Q: What does r²SCAN+U give for γ-LiFeO₂ (300 K)?
A: The lattice thermal conductivity within one 100 nm grain (a) is 4.4 W/(m K), the lattice thermal conductivity within one 100 nm grain (b) is 4.4 W/(m K) and the lattice thermal conductivity within one 100 nm grain (c) is 4.0 W/(m K).

Q: What does r²SCAN+U give for K3Co2F7 (C2)?
A: The mean on site force constant (K) is 42 N/m, the mean on site force constant (Co) is 225 N/m and the mean on site force constant (F) is 86 N/m.